gaseous Cu2(iPr-guan)2 in the saturated vapor over solid Cu2(iPr-guan)2 (molecular crystal, space group C2221, 2 formula units per primitive cell) was studied in PBE0-D4//rev-vdW-DF2 (remark: the same calculation in rev-vdW-DF2 missed its lab check on differences between like compounds; melting and decomposition are ignored; this method overstates metal-organics' vapor pressures, on average over tenfold), where its y<sub>i</sub> at T<sub>sat</sub>(1 Torr) equals 1. Within r²SCAN+rVV10//rev-vdW-DF2, gaseous Zn2Cl4 in the saturated vapor over solid ZnCl2 (framework structure, space group Pna21, 4 formula units per primitive cell) (remark: the same calculation in rev-vdW-DF2 missed its lab check on differences between like compounds; melting and decomposition are ignored) is found to have a y<sub>i</sub> at T<sub>sat</sub>(1 Torr) of 0.015. gaseous Mo2Cl10 in the saturated vapor over solid Mo2Cl10 (molecular crystal, sp. gr. P-1, Z(primitive) = 1) was studied in r²SCAN+rVV10//rev-vdW-DF2 (remark: the same calculation in rev-vdW-DF2 missed its lab check on differences between like compounds; melting and decomposition are ignored; the crystal has an imaginary mode; the crystal's vibrations may need more k-points; the crystal's electronic state is unsure), where its y<sub>i</sub> at T<sub>sat</sub>(1 Torr) equals 5.8e-05. Within PBE0-D4//rev-vdW-DF2, gaseous TiC9ClH21O3 in the saturated vapor over solid Ti2(OiPr)6Cl2 (molecular solid, SG P43212, 4 f.u./primitive cell) (remark: the same calculation in rev-vdW-DF2 missed its lab check on differences between like compounds; melting and decomposition are ignored; this method overstates metal-organics' vapor pressures, on average over tenfold; a very soft mode may overstate the entropy and pressure) is found to have a y<sub>i</sub> at T<sub>sat</sub>(1 Torr) of 1.